According to BEEF-vdW against the same structure, TiNiSi-type LaPtSn in Pnma (compare: structure) has a BEEF-vdW energy relative to the lower-energy structure reported in its trial of 31 meV per atom.

According to BEEF-vdW against the same structure relaxed again, IrMo in P4/mmm (compare: structure) has a BEEF-vdW energy relative to the lower-energy structure reported in its trial of 28 meV per atom.